Computed values

Ga₃Zr₅ (I4/mcm, #140) by r2SCAN meta-GGA => net magnetization 0.33 μ_B/atom